According to r2SCAN, hexagonal BaHgO2 (space group P63/mmc, hexagonal) has a formation enthalpy of -1.78 eV per atom.
According to PBEsol, monoclinic ordered Si0.1Ge0.9 (space group Cm, monoclinic) has a formation enthalpy of 0.00 eV per atom.
At the PET-OMat-S (machine-learned potential) level, rhombohedral Hg2Cd3S2Te3 (space group R3m, rhombohedral) shows a formation enthalpy of -0.33 eV per atom.
According to LDA, In2AlGa3P4Sb2 (space group Cm) (remark: doubtful: it includes the strain energy of another functional's geometry) has a formation enthalpy of -0.19 eV per atom.
At the PET-MAD-S 1.6 (machine-learned potential) level, BaSrZn2SiSn (space group P3m1) shows a formation enthalpy of -0.56 eV per atom.
According to TM, ZnSnAsSb (space group R3m) has a formation enthalpy of -0.03 eV per atom.
According to r2SCAN+rVV10, tetragonal CaPd3B (space group P4mm, tetragonal) has a formation enthalpy of -0.57 eV per atom.
According to r2SCAN, AgCuAl2S4 (space group I-42m) has a formation enthalpy of -0.92 eV per atom.
At the PBEsol level, tetragonal BaSrCa2Cu (space group P4/mmm, tetragonal) shows a formation enthalpy of 0.02 eV per atom.
At the rev-vdW-DF2 level, monoclinic BaSr2Mg2As4 (space group C2/m, monoclinic) shows a formation enthalpy of -0.98 eV per atom.
According to vdW-DF-C09, tetragonal LaY2Au2Zn (space group I4mm, tetragonal) (remark: doubtful: it includes the strain energy of another functional's geometry) has a formation enthalpy of -0.63 eV per atom.
According to SevenNet-l3i5 (machine-learned potential), hexagonal ZrAgIn (space group P63/mmc, hexagonal) has a formation enthalpy of -0.24 eV per atom.
According to BLYP, cubic Sr2LaFeO6 (space group Fm-3m, cubic) (remark: not the ground state) has a formation enthalpy of -2.65 eV per atom.
According to HSE06, CsKMg2SbAs (space group Imm2) has a formation enthalpy of -0.71 eV per atom.
According to HSE06, rhombohedral Ti2Ni2GeSi (space group R3m, rhombohedral) has a formation enthalpy of -0.80 eV per atom.
According to SevenNet-0 (machine-learned potential), cubic Pb2AlNbO6 (space group Fm-3m, cubic) has a formation enthalpy of -2.12 eV per atom.